First-principles data

Crystal & Symmetry & System & Functional & Remark & Isotropic part of the ¹³⁹La hyperfine tensor [MHz] & Lanthanum-139 axial hyperfine parameter b (with A∥ = a + 2b) [MHz] \\
\hline
hexagonal La2O3 & P-3m1, #164 & germanium-oxygen pair (Ge_La–O_i), charge 0, spin 1/2, about C1 symmetry, nucleus: La with 7 O at 2.36 to 2.72 Å, 2.63 Å from the atom with the most spin & r²SCAN on HSE06 geometries & this charge is never the stable one; the isotropic part lacks core polarization & -11.8 & -1.13 \\